Formula, Space group, Case, Method, Remark, dNN(Ru–P) at q = -1 [angstrom], Ru dopant offset from the lattice site at q = -1 [angstrom]
zinc-blende InP, F-43m, Ru on In's site, r²SCAN+rVV10, this charge state isn't settled, 2.27, 0.19